Computed values

hydroxylated (101) face of α-cristobalite (SiO₂) bearing 4.9 Q³ silanols per nm², etch step (*O)SiF2(CH3) + HCl(g) → *OH + SiClF2(CH3)(g) (HCl breaking the last Si-O back bond), lateral cell size: 1.63 nm² by transition-state theory on r2SCAN+rVV10 (remark: this method missed its lab check on barriers) → log10 of the elementary-step rate per free surface site in s⁻¹ from the gas at p = 1 Torr and T = 25 °C -14.5, log10 of the elementary-step rate per free surface site in s⁻¹ from the gas at p = 1 Torr and T = 250 °C -7.5, log10 of the elementary-step rate per free surface site in s⁻¹ from the gas at p = 1 Torr and T = 600 °C -3.7, log10 of the elementary-step rate constant in s⁻¹ from the adsorbed state at T = 25 °C -9.9, log10 of the elementary-step rate constant in s⁻¹ from the adsorbed state at T = 250 °C -0.7, log10 of the elementary-step rate constant in s⁻¹ from the adsorbed state at T = 600 °C 4.2